Computed values

An O atom (bonded to 4 In; 3.19 Å from the defect) at an O vacancy holding one H (charge +1; as H on metal; the missing O was bonded to 4 In; nearest metals In at 2.3 Å, In at 2.4 Å, In at 2.5 Å, In at 2.5 Å and In at 3.0 Å) in In2O3 (amorphous) was studied in r²SCAN (remark: such values missed their lab check; a learned potential made the glass), where its ¹⁷O quadrupole coupling constant (C_Q) equals -1.40 MHz and its asymmetry parameter of the nuclear quadrupole interaction equals 0.74.

Within r²SCAN ΔSCF on r²SCAN+rVV10 geometries, a Sn atom (in C2H7OSn; bonded to O and 2 C, and to O of the surface) of the adsorbed product of the step O-SnMe3* + H2O → O-SnMe2(OH)* + CH4 (earlier: SnMe4 binds at O-H and loses Me as CH4) on hydroxylated (0001) surface of wurtzite ZnO with 5.6 bridging OH groups per nm² (coverage 0.92 per nm²) (remark: its lab check passed, but had no case like this; the slab has an unscreened polarization field; the slab's own field lowers the top's lines by roughly 0.2 eV against the substrate's; its calibration, in a metal, may not carry over; the product may have lower forms) is found to have a binding energy Eb of the tin 3d5/2 level with respect to the vacuum level of the surface without adsorbates (calibrated to one measured line) of 489.95 eV.

Mo migration by the interstitial mechanism in RuSi (space group Pm-3m) was studied in r²SCAN, where its net atomic charge of Mo from Bader analysis, lowest-energy state equals 0.08 e, its Mo magnetic moment in the lowest-energy configuration equals 0 Bohr magnetons, its defect relaxation volume in the ground state equals 29.5 Å3, its minimum Mo-Si distance in the ground state equals 2.51 Å and its minimum Mo-Ru distance in the ground state equals 2.97 Å.

The vacancy–H complex (Va_O–H_i) in monoclinic hafnium(IV) oxide (on the O site with 4 Hf neighbours at a mean 2.20 Å, net spin 0 μB at charge -1 and 1 μB at charge -2) was studied in HSE (remark: such barriers missed their lab check, and real ones can be far lower), where its electron capture barrier Eb (classical, CCD, initial charge state q = -1) equals 0.07 eV.

Within r²SCAN, tetragonal (P42/nmc) Hf0.5Zr0.5O2 co-doped with La on 12.5% and Ti on 6.25% of the cation sites, with compensating vacancies on 3.12% of the O sites (stress-free, one quasi-random Hf13Zr13La4Ti2O62 cell) (remark: not checked against measurements; the tetragonal cell is distorted, and is tetragonal only on average) is found to have a direction-averaged optical permittivity of 4.87.

interstitial O near the Al2O3–In0.5Ga0.5As(001) interface (As-terminated In0.5Ga0.5As) (3.1 Å into the In0.5Ga0.5As from interface 1, the upper As-terminated (001) face of In0.5Ga0.5As against Al2O3, bonded to 1 As + 1 Ga at charge 0, bonded to 1 Al + 1 Ga at charge -2, Fermi level at the VBM of In0.5Ga0.5As, against O2 molecules) was studied in HISS (remark: one site in one model; its depth differs with its charge; not checked against measurements), where its defect formation energy E_f for q = -2 equals 0.11 eV.

Within rev-vdW-DF2 on r²SCAN+rVV10 geometries, one Kr atom in amorphous ZrSiO4 (at one cell's lowest site, centred 2.37 Å from the nearest atom of the undisturbed glass, closest contact Kr to O 2.79 Å) (remark: not checked against measurements; a learned potential made the glass) is found to have a solution energy E_sol (gas-phase reference, negative = bound) of 0.71 eV.

Within HSE, an O vacancy in amorphous In-Si oxide (In:Si = 14:1) (mean over sites) (remark: a learned potential made the glass; not checked against measurements; the RPA puts such levels lower in energy; leaves out sites that trap nothing, so probably too deep for the whole film; some of its traps are shallow in r2SCAN, and may ionise in a larger cell) is found to have a charge-state transition level (2+/0) under the CBM of -0.71 eV, a depth of the ε(+2/0) transition level below the CBM, after any downhill hop at each charge of -0.75 eV and a +2/0 thermodynamic charge-state transition level below the conduction band minimum, one site for both charges of -0.40 eV.